Calculations on D023 MnPd<sub>3</sub> (No. 139) (spins alternating (001) planes) with PW91 (remark: doubtful) yield a N(E) within ~0.4 eV of E<sub>F</sub> of 0.736 states/eV per atom.
Calculations on sodium germanide (NaGe<sub>5</sub>) (No. 113) with PBEsol yield a N(E) within ~0.4 eV of E<sub>F</sub> of 0.192 states/eV per atom.
Calculations on the Pt-In compound Pt<sub>3</sub>In<sub>2</sub> (No. 194) (-2.25% uniaxial strain along [0001], other dimensions held) with LAK (remark: doubtful) yield a N(E) within ~0.4 eV of E<sub>F</sub> of 0.209 states/eV per atom.
Calculations on Pd2PtCo3O6 (C2/m) (+1.5% biaxial strain in the (010) plane) with r2SCAN yield a N(E) within ~0.4 eV of E<sub>F</sub> of 0.181 states/eV per atom, an elastic strain energy of 7.138 meV/atom and a mean biaxial stress (tension positive) of 7.413 GPa.
Calculations on niobium tungsten molybdenum sulfide (Nb<sub>2</sub>WMoS<sub>8</sub>) (No. 8) (-1.2% biaxial strain in the (100) plane) with LDA (remark: doubtful) yield a N(E) within ~0.4 eV of E<sub>F</sub> of 0.437 states/eV per atom.
Calculations on niobium molybdenum vanadium oxide (NbMoV<sub>2</sub>O<sub>8</sub>) (No. 47) (+1.6% biaxial strain in the (001) plane, other dimensions held) with PBE yield a N(E) within ~0.4 eV of E<sub>F</sub> of 0.537 states/eV per atom, a spin polarization around the Fermi energy of 64.46 %, a highest spin moment of any atom of 1.302 Bohr magnetons, an elastic strain energy of 8.786 meV/atom and a mean biaxial stress (tension positive) of 8.022 GPa.
Calculations on cobalt nickel silicide (Co<sub>3</sub>NiSi<sub>8</sub>) (No. 12) (+1% uniaxial strain along [010]) with WC yield a N(E) within ~0.4 eV of E<sub>F</sub> of 0.283 states/eV per atom.
With PBE, we obtain for hafnium zirconium niobium nitride (Hf<sub>3</sub>ZrNb<sub>2</sub>N<sub>6</sub>) (No. 156) (-3% biaxial strain in the (0001) plane) a N(E) within ~0.4 eV of E<sub>F</sub> of 0.324 states/eV per atom, an elastic strain energy of 29.07 meV/atom and a mean biaxial stress (tension positive) of -13.53 GPa.
Calculations on Ni3O4 (Fd-3m) (+1.2% shear strain between [001] and [110]) with PBEsol yield a N(E) within ~0.4 eV of E<sub>F</sub> of 0.632 states/eV per atom, an elastic strain energy of 0.275 meV/atom and a tangential stress of 0.795 GPa.
With PBEsol, we obtain for RuCoIrPtSi8 (Pmm2) (-2.4% biaxial strain in the (001) plane) a N(E) within ~0.4 eV of E<sub>F</sub> of 0.357 states/eV per atom.
With PBEsol, we obtain for the Co-Pd compound Co<sub>5</sub>Pd (No. 164) (-1.6% uniaxial strain along [1-100]) a N(E) within ~0.4 eV of E<sub>F</sub> of 0.963 states/eV per atom, a spin polarization around the Fermi energy of -50.63 %, a highest spin moment of any atom of 1.799 Bohr magnetons, an elastic strain energy of 2.694 meV/atom and a uniaxial tensile stress (negative in compression) of -4.878 GPa.
Calculations on NbW (I41/amd) with r2SCAN yield a N(E) within ~0.4 eV of E<sub>F</sub> of 0.671 states/eV per atom.
Calculations on PbSi<sub>5</sub>C<sub>3</sub>Ge<sub>3</sub> (No. 156) with PBEsol yield a N(E) within ~0.4 eV of E<sub>F</sub> of 0.118 states/eV per atom.
With PBEsol, we obtain for hafnium tungsten molybdenum nitride (Hf<sub>2</sub>WMo<sub>3</sub>N<sub>6</sub>) (No. 156) (+0.8% uniaxial strain along [0001]) a N(E) within ~0.4 eV of E<sub>F</sub> of 0.389 states/eV per atom, an elastic strain energy of 1.301 meV/atom and a uniaxial tensile stress (negative in compression) of 5.063 GPa.
Calculations on tungsten molybdenum vanadium sulfide (WMo<sub>2</sub>VS<sub>8</sub>) (No. 44) with rev-vdW-DF2 yield a N(E) within ~0.4 eV of E<sub>F</sub> of 0.284 states/eV per atom.
Calculations on TiMo2NbS8 (P3m1) with r2SCAN+rVV10 yield a N(E) within ~0.4 eV of E<sub>F</sub> of 0.278 states/eV per atom.